Calculated properties

Within HSE06, the (100) surface plane of Fe1 Ni6 Pd2 (C2/m) (10.2 Å slab) (remark: doubtful: the run may have ended in a false, metastable or unconverged electronic or spin state) is found to have an E_vac − E_F of 4.2 eV. Within AM05, the (010) surface plane of Ni3 Si4 (C2/m) (5.4 Å slab) is found to have an E_vac − E_F of 4.7 eV.